Q: What does DFT (PBEsol) give for Ag5BiF8 [C2/m] (on the lattice of Ag5InF8)?
A: The average nearest-neighbor distance is 2.284 angstrom and the average Bi-site bond length (6 nearest neighbors) is 2.254 angstrom.

Q: What does r2SCAN meta-GGA give for layered perovskite Sr2VO4 (+3% biaxial strain in the (001) plane, other dimensions held)?
A: The average nearest-neighbor distance is 2.131 angstrom, the distance from strontium to the closest atom in its first coordination shell is 2.554 angstrom and the distance from strontium to the furthest atom in its first coordination sphere is 2.767 angstrom.

Q: What does r2SCAN meta-GGA give for Zr2Cr3Ir [R-3m] (on the lattice of Zr2V3Ir)?
A: The average nearest-neighbor distance is 2.742 angstrom and the average Cr-site bond length (6 nearest neighbors) is 2.595 angstrom.